Calculated properties

We ran r2SCAN meta-GGA on the (001) surface of LaIrAl2 (Cmcm) (3.7 Å film) and found that its surface energy is 1.48 J/m2. When W substituting for Mo (site 1 of 2) in Ta4NbMo2C7 (Cm) (1 in 6) is calculated with r2SCAN meta-GGA, the density of states within about 0.4 eV of the Fermi level is 0.363 states/eV per atom. We ran r2SCAN meta-GGA on ordered Cs0.5Rb0.5BrF (Cmcm) and found that its shear modulus (Hill average) is 7.84 GPa, its Young's modulus (Hill average) is 20.93 GPa, its energy of mixing from RbBrF and CsBrF in the I4/mmm structure is 7.827 meV/atom, its Poisson's ratio (Hill average) is 0.334, its longitudinal speed of sound in a polycrystal is 2.813 km/s and its transverse speed of sound in a polycrystal is 1.404 km/s. When CsCl-type TmAu (Pm-3m) is calculated with PBEsol+SOC, the density of states within about 0.2 eV of the Fermi level is 4.596 states/eV per atom, the largest spin moment on one atom is 1.168 μB and the largest orbital moment on one atom, in size is 2.256 μB. We ran r2SCAN+SOC on CaCs2Se2 (Ibam) and found that its hole mass (harmonic mean over directions) is 1.226 m_e. We ran r2SCAN meta-GGA on Zr2AuAl2 (P4/mbm) and found that its lattice constant a is 6.593 Å and its lattice constant c is 4.323 Å. We ran r2SCAN meta-GGA on S at the As position in Ga4NP2As (P-4m2) (1 in 4) and found that its lattice constant a is 3.734 Å, its lattice constant c is 10.46 Å, its mean distance from the doped site to its 4 nearest neighbours is 2.422 Å and its change in volume per atom is -0.064 %. When a (100)-oriented surface of AgV2O6 (P-1) (10.4 Å film) is calculated with HISS, the theoretical band gap is 2.40 eV.